At the r²SCAN level, an ordered CoSb$_{1.5}$As$_{1.5}$(10-11) slab (R-3) (remark: on (10−11), next to Co and Sb) shows a dissociative chemisorption energy of H$_2$ with fragments on neighbouring sites at the r²SCAN level of -0.14 eV.
At the r²SCAN level, a TiTaBi(001) slab (P4/nmm) (remark: on (001), next to Ta and Ti) shows a dissociative chemisorption energy of H$_2$ with fragments on neighbouring sites at the r²SCAN level of 0.10 eV.
At the r²SCAN level, a RbCrO$_2$(0001) slab (R-3m) (remark: on (0001), nearest to O and Rb) shows a dissociative chemisorption energy of H$_2$ with fragments on neighbouring sites at the r²SCAN level of -1.34 eV.